Compound	Space group	Method	Result
Ti2N2O	I4/mmm, no. 139	WC	C33 251.7 GPa; C44 27.19 GPa; Poisson's ratio (Voigt–Reuss–Hill average) 0.391
GaInCdSiO6	R3, no. 146	r2SCAN	volume per atom 10.7 Å³ per atom